Computed values

one Mo atom on a free-standing 1H-MoS2 monolayer with an S tetravacancy, two adjacent sites vacant in both the top and bottom faces | rev-vdW-DF2 on r2SCAN+rVV10 geometries (remark: the same calculation in r2SCAN+rVV10 missed its lab check) | energy change from an adatom on the pristine sheet to the transition state for crossing the sheet -2.11 eV